Task: estimate the DFT-r2SCAN result for an In atom (bonded to 5 O and 1 H; to 6 O without the defect; 1.89 Å from the defect) at an O vacancy holding one H (charge +1; as H on metal; the missing O was bonded to 2 In, 1 Ga and 1 Zn; nearest metals In at 2.1 Å, Zn at 2.2 Å, Ga at 2.2 Å, In at 2.8 Å and Ga at 3.3 Å) in a-InGaZnO4 cooled at a rate of 3 × 10¹² K/s (remark: such values missed their lab check, which had only other elements; a learned potential made the glass; includes a lasting rearrangement of the glass).
Answer: QCC C_Q for In-115 116 MHz and EFG tensor asymmetry 0.56